{"compound": "amorphous oxide of In and Ga in the atomic ratio 1:2", "system": "In atom (bonded to 5 O; 3.16 Å from the defect) at interstitial H (charge -1; as a hydroxyl; nearest metals Ga at 2.5 Å, Ga at 2.6 Å, In at 2.7 Å, In at 3.2 Å and Ga at 3.2 Å)", "method": "HSE06 on r2SCAN geometries", "remark": "such values missed their lab check, which had only other elements; a learned potential made the glass; metals trap two of the electrons, and in HSE06 such forms are almost never as stable as charge +1", "quadrupole coupling C_Q of ¹¹⁵In [MHz]": 253}
{"compound": "interstitial Ni solute atom in hydrogenated amorphous silicon carbonitride SiCN:H (21% H)", "system": "q = +2, E_F = E_g/2 above the VBM, average of the lowest-energy sites of all cells", "method": "PBEsol on r2SCAN geometries", "remark": "not checked against measurements; the glass is a bond-switching model; the guest binds to a flaw of the glass in some cells; the glass settled further in some cells", "solution energy (against bulk Ni) [eV]": 1.75, "solution energy (against a free Ni atom) [eV]": -3.71}